Simulation summary

- AlZn$_{2}$AsO$_{6}$ (space group C2/c, monoclinic), valence-band holes: r²SCAN + spin-orbit coupling S at carrier concentration 1e+18 cm⁻³ and T = 900 K 850 μV/K, S at carrier concentration 1e+19 cm⁻³ and T = 900 K 652 μV/K, S at carrier concentration 1e+20 cm⁻³ and T = 900 K 454 μV/K, S at carrier concentration 1e+21 cm⁻³ and T = 900 K 255 μV/K
- BeZnTe$_{2}$ (space group I$\bar{4}$2d, tetragonal), valence-band holes: HSE06 + spin-orbit coupling S at carrier concentration 1e+18 cm⁻³ and T = 900 K 600 μV/K, S at carrier concentration 1e+19 cm⁻³ and T = 900 K 402 μV/K, S at carrier concentration 1e+20 cm⁻³ and T = 900 K 215 μV/K, S at carrier concentration 1e+21 cm⁻³ and T = 900 K 82 μV/K
- Y$_{6}$TeO$_{12}$ (space group R$\bar{3}$, rhombohedral), conduction electrons: HSE06 + spin-orbit coupling S at carrier concentration 1e+18 cm⁻³ and T = 900 K -617 μV/K, S at carrier concentration 1e+19 cm⁻³ and T = 900 K -420 μV/K, S at carrier concentration 1e+20 cm⁻³ and T = 900 K -229 μV/K, S at carrier concentration 1e+21 cm⁻³ and T = 900 K -76 μV/K
- Ba2H3Br (space group P-3m1), electrons: r²SCAN + spin-orbit coupling S at carrier concentration 1e+18 cm⁻³ and T = 900 K -680 μV/K, S at carrier concentration 1e+19 cm⁻³ and T = 900 K -482 μV/K, S at carrier concentration 1e+20 cm⁻³ and T = 900 K -288 μV/K, S at carrier concentration 1e+21 cm⁻³ and T = 900 K -129 μV/K